{"formula": "reaction Ru(Me-amd)2(CO)2* → Ru(CH3NC(CH3)NCH2)(Me-amd)(CO)2* + H* on Ru(0001) precovered with 12.6 Si per nm²", "case": "1.59 nm² cell, Me-amd: N,N'-dimethylacetamidinate", "xc": "r2SCAN+rVV10//rev-vdW-DF2", "remark": "the same calculation in rev-vdW-DF2 missed its lab check on clean surfaces' barriers; the layer has a lower arrangement that the search missed; the surface itself rearranges; the search may have missed a lower arrangement of the layer; the clean surface was searched harder than the layer; it binds differently on the clean surface; the clean surface's cell may differ in width", "transition-state energy relative to that on the clean surface, both referenced to the gas phase [eV]": 4.54}
{"formula": "wurtzite ZnO", "sg": "P63mc", "case": "Ag on Zn's site next to a vacancy of Zn, charge -2, spin 1/2, about Cs symmetry, nucleus: O with 3 Zn at 1.93 to 1.94 Å and 1 Ag at 2.39 Å, 2.39 Å from the atom with the most spin, mean of 2 alike", "xc": "PBEsol on HSE06 geometries", "Fermi contact hyperfine coupling a_iso of ¹⁷O [MHz]": -30.0, "A_dip(¹⁷O) (A∥ = A_iso + 2A_dip) [MHz]": -12.0, "¹⁷O quadrupole coupling constant [MHz]": 1.15, "Voronoi atomic spin population ρ [electrons]": 0.077}
{"formula": "amorphous In-Ga-Zn oxide (In:Ga:Zn = 2:1:3)", "case": "O atom (bonded to 3 In and 1 Zn at 1.94 to 2.29 Å), defect-free, quenched sample 6", "xc": "HSE06 on r2SCAN geometries", "remark": "such values missed their lab check; a learned potential made the glass", "¹⁷O QCC (C_Q) [MHz]": 3.63}
{"formula": "the gas-phase addition WOF4 + HBr → W(OH)BrF4", "xc": "ωB97X-D3(BJ)", "q(W) (Hirshfeld, reactant 1) [e]": 1.01, "R_H–Br (reacting bond in reactant 2) [Å]": 1.42, "H–Br Mayer bond order in the second reactant (reacting bond)": 0.99}
{"formula": "ordered Hf0.5Zr0.5O2", "sg": "Pc", "case": "W–Al defect pair (WHf–AlHf), polar orthorhombic phase, Hf and Zr in alternate (001) planes, charge 0, spin 1/2, about C1 symmetry, nucleus: Zr with 7 O at 2.01 to 2.35 Å, 3.46 Å from the atom with the most spin", "xc": "PBEsol on HSE06 geometries", "remark": "hardly checked against measurements for such a metal; the isotropic part is numerically unsure by about 3 MHz; the isotropic part lacks core polarization", "isotropic component of the ⁹¹Zr hyperfine tensor [MHz]": -13.3}
{"formula": "α-BeO", "case": "Be vacancy (VBe), net spin 1 μB at charge -1 and 0 μB at charge -2", "xc": "hybrid DFT (HSE06)", "remark": "the carrier changes its orbital on the way; such barriers missed their lab check, and real ones can be far lower", "non-radiative hole-capture barrier by Marcus theory, starting from charge state -2 [eV]": 0.36}
{"formula": "an O vacancy near the interface of amorphous Al2O3 on SnO(001)", "case": "2.7 Å into the amorphous Al2O3 from interface 1, total charge +1, reaction: H in the O vacancy → the vacancy + H on a nearby anion", "xc": "r2SCAN+rVV10 + harmonic transition-state theory", "remark": "one path at one site in one model; only H's modes are counted; no tunnelling; not checked against measurements", "KIE (k_H/k_D) of the forward reaction at 125 °C": 1.7, "KIE (k_H/k_D) of the forward reaction at 400 °C": 1.5}
{"formula": "oxygen vacancy near the HfO2/Si(001) interface", "case": "6.5 Å into the amorphous HfO2 from interface 1, the upper (001) face of Si against HfO2, total charge 0, reaction: the O vacancy + H2 → 2 H on its cations", "xc": "r2SCAN+rVV10", "remark": "one path at one site in one model; the H2 is bound to the site; a doubtful saddle; no saddle lies above both ends; not checked against measurements", "relative energy of the transition state (zero: separated neutral site and H2 gas molecule) [eV]": 0.54}
{"formula": "galena (PbS)", "case": "Ge atom occupying a S lattice site (GeS)", "xc": "r2SCAN+rVV10 with HSE06 band edges", "remark": "a lower state may be missing; a further charge may be stable; this method missed its lab check", "lowest stable charge state [e]": -2}
{"formula": "cubic AuAl2", "sg": "Fm-3m", "case": "He interstitial (He_{i}), most stable site, He next to 8 Al and 6 Au, He taken from He gas", "xc": "r2SCAN+rVV10 on rescaled r2SCAN geometries", "remark": "not checked against measurements", "solution energy E_sol excluding zero-point energy [eV]": 1.05, "energy of solution corrected for zero-point vibrations using r2SCAN frequencies [eV]": 1.14}
{"formula": "amorphous In-Ga-Zn-O (In:Ga:Zn = 3:2:1)", "case": "In atom (bonded to 5 O; 3.42 Å from the defect) at interstitial H (charge -1; as a hydroxyl; nearest metals Ga at 2.6 Å, In at 2.7 Å, In at 2.8 Å, In at 3.0 Å and In at 3.4 Å)", "xc": "DFT (r2SCAN)", "remark": "not checked against measurements; a learned potential made the glass; it may ionize in a larger cell; metals trap two of the electrons, and in HSE06 such forms are almost never as stable as charge +1; without the cell's charged background, about 0.2 eV higher per unit of positive charge; with the core hole its sign may differ", "In 1s BE shift (initial state only) vs. mean In BE of the defect-free film [eV]": 0.02, "initial-state contribution to the In 1s binding energy shift, referenced to the same atom with no defect present [eV]": 0.03}
{"formula": "gaseous ZrCpMe3", "case": "name: (cyclopentadienyl)trimethylzirconium", "xc": "binary-encounter-Bethe (BEB) theory on G0W0 levels//ωB97X-D3(BJ)", "remark": "not checked against measurements", "total electron-impact ionization cross section at 70 eV [Å²]": 27.7, "total electron-impact ionization cross section at 100 eV [Å²]": 26.6, "total electron-impact ionization cross section at 200 eV [Å²]": 20.7, "total electron-impact ionization cross section at 500 eV [Å²]": 11.9, "total electron-impact ionization cross section at 1000 eV [Å²]": 7.20}